When the B–Se complex (B_Si–Se_Si) in Si (q = 0, S = 1/2, approximate Cs symmetry) is calculated with r²SCAN on HSE06 geometries (remark: probably depends on the cell's size), the sum of B atomic spin populations is 0.09 electrons, the sum of Se atomic spin populations is 0.01 electrons and the sum of Si atomic spin populations is 0.89 electrons.
We ran r²SCAN on HSE06 geometries on B on Si's site next to Ge on Si's site in 4H-SiC in P63mc (4H polytype, charge 0, spin 1/2, on the hexagonal site of Si and the hexagonal site of Si, about C1 symmetry) and found that its sum of B atomic spin populations is 0.01 electrons, its sum of C atomic spin populations is 0.94 electrons, its sum of Ge atomic spin populations is 0.00 electrons and its sum of Si atomic spin populations is 0.05 electrons.
When the B–Ti complex (B_Mg–Ti_Mg) in MgO (+1 charge state, S = 1, near-C1 symmetry) is calculated with r²SCAN on HSE06 geometries, the sum of B atomic spin populations is 0.02 electrons, the sum of Mg atomic spin populations is 0.08 electrons, the sum of O atomic spin populations is 0.27 electrons and the sum of Ti atomic spin populations is 1.63 electrons.
We ran PBEsol on HSE06 geometries on the B–N complex (B_Si–N_O) in sinoite (N2OSi2) (charge state +1, total spin 1/2, approximate point group C1) and found that its sum of B atomic spin populations is 0.00 electrons, its sum of N atomic spin populations is 0.93 electrons, its sum of O atomic spin populations is 0.02 electrons and its sum of Si atomic spin populations is 0.04 electrons.
When the O–Si complex (O_N–Si_B) in h-BN in P6_3/mmc (in the -1 charge state with spin 1/2, roughly C1 point symmetry, at the measured lattice) is calculated with r²SCAN on HSE06 geometries (remark: this charge is never the stable one), the sum of B atomic spin populations is 0.30 electrons, the sum of N atomic spin populations is 0.14 electrons, the sum of O atomic spin populations is 0.08 electrons and the sum of Si atomic spin populations is 0.48 electrons.
When the B–H complex (B_In–H_i) in InP (charge state 0, total spin 1/2, approximate point group C3v) is calculated with PBEsol on HSE06 geometries (remark: this charge is never the stable one), the sum of B atomic spin populations is 0.12 electrons, the sum of H atomic spin populations is 0.12 electrons, the sum of In atomic spin populations is 0.11 electrons and the sum of P atomic spin populations is 0.64 electrons.